Computed values

amorphous In-Zn oxide (In:Zn = 5:1), O atom (neighbours In at 2.17 Å (which has 5 O), In at 2.20 Å (5 O), In at 2.29 Å (5 O), In at 2.45 Å (5 O); 2.4 Å from the defect) at an O vacancy (charge +2; the missing O was bonded to 3 In; nearest metals In at 2.5 Å, In at 2.6 Å, In at 2.6 Å, In at 3.4 Å and In at 3.4 Å)
functional: LAK ΔSCF on r²SCAN geometries
remark: not checked against measurements; a learned potential made the glass; without the cell's charged background, about 0.2 eV higher per unit of positive charge
O 1s core-level shift (CLS) from the mean O binding energy in the pristine film: 0.76 eV